Simulation summary

At the transition-state theory on optB88-vdW//r2SCAN+rVV10 level, WCl5 adsorbed on a full inhibitor layer of aniline (bound by aniline → C6H6N* + ½ H2; 2.0 per nm²) on pristine W(110) (1.48 nm² slab cell, gas phase at 10 Pa) (remark: not checked against measurements; the inhibitors move aside, over an unknown barrier; with estimated vibrations) shows a log₁₀ of the equilibrium fractional surface coverage of the undissociated molecule at 400 °C, reactions excluded of 0.0.